First-principles data

RPBE//r2SCAN+rVV10 predicts that the etch step (*GeH)(*Si)2Si(OH) + HBr(g) → (*GeH)(*Si)SiBr(OH) + *SiH (HBr breaking the Si-Si back bond) on Si₀.₅Ge₀.₅(100) terminated by Si(OH)–Ge(H) dimers, on alternate sides of the row (site Si initially bonded to O (1.66 Å), Si (2.35 Å), Si (2.37 Å) and Ge (2.47 Å), 1.22 nm² cell) (remark: not checked against measurements; one random arrangement of the alloy; other bonds change too) has a reaction energy (from the separated reactants to the product) of 0.05 eV.
r2SCAN+rVV10//rev-vdW-DF2 predicts that the reaction Rh(MeCp)(chd)* + O* → Rh(MeCp)* + cyclo[CH(O)CHCH2CH2CHCH]* on Rh(100) (chd: 1,3-cyclohexadiene) (remark: this method puts whole depositions too far uphill; an adsorbed state has a lower form, perhaps behind a barrier; a ligand is bound by another atom than usual; an adsorbate's ring lies on the surface, and has nearly left its metal) has a reaction energy (each species adsorbed separately) of -2.51 eV.
RPBE//r2SCAN+rVV10 gives the etch step (*N)(*O)2Si(NH2) + HCl(g) → (*O)2SiCl(NH2) + *NH (HCl breaking the Si-N back bond) on NH₂/OH/NH-terminated a-Si₂N₂O (1.7, 3.4 and 3.4 groups/nm², respectively) (Si site with initial bond lengths Si-O 1.63, 1.64 Å and Si-N 1.71, 1.72 Å, breaking the 1.72 Å bond, 1.18 nm² cell) (remark: not checked against measurements; one patch of a glass that a learned potential made; one site of one small amorphous model; the surface is metastable, as it has a lower form) a reaction energy (from the separated reactants to the product, at the best site found) of 0.71 eV.
r2SCAN+rVV10//rev-vdW-DF2 predicts that the reaction Al(C2H5)2(EtCp)* → Al(C2H5)(EtCp)* + C2H5* on Al-terminated NiAl(100) (remark: this method puts whole depositions too far uphill; an adsorbate's ring lies on the surface, and has nearly left its metal) has a reaction energy (each species adsorbed separately) of -0.25 eV.
rev-vdW-DF2 on r2SCAN+rVV10 geometries gives the reaction In-O + H2S → In-SH + H-O of one molecule with one In-O bond in InGaZnO₄ glass (lowest of all such bonds tested) (remark: the same calculation in r2SCAN+rVV10 missed its lab check on reaction energies; a learned potential made the glass; the search is unsure in glasses with a metal; the attacked bond doesn't fully break) a reaction energy (from the free gas and the empty glass, negative if favourable) of -0.05 eV.
rev-vdW-DF2//r2SCAN+rVV10 gives the reaction H* + H* → H2(g) (recombinative desorption) at two bonded surface atoms (Ga-H and N-H) on otherwise clean GaN(101̄0) containing one Sc in the nearest equivalent top site not bonded to the site (1.32 nm² simulation cell) (remark: not checked against measurements) a reaction energy (to the separated products) of 1.78 eV, a reaction energy (to the adsorbed products, before desorption) of 1.53 eV and a desorption energy of the gaseous product of 0.25 eV.
rev-vdW-DF2//r2SCAN+rVV10 predicts that the etch step (*Ge)GeI3 + H(g) → *Ge• + GeHI3(g) (H• breaking the last Ge-Ge back bond) on slab of Ge(111) whose top-layer atoms are each capped with one H (lateral cell size: 1.25 nm²) (remark: not checked against measurements; other bonds change too) has a reaction energy (from the separated reactants to the separated products) of -0.60 eV, a reaction energy (from the separated reactants to the adsorbed products, before desorption) of -1.12 eV and a desorption energy of the gaseous product of 0.52 eV.
optB88-vdW//rev-vdW-DF2 gives the reaction SiH3Cl* → SiH3* + Cl* on Si-terminated PtSi(011) (axes b < a < c) precovered with 3.8 CH2CHCH2 per nm² (periodic surface cell of 1.58 square nanometres) (remark: not checked against measurements) a reaction energy (each species adsorbed separately) of -0.95 eV.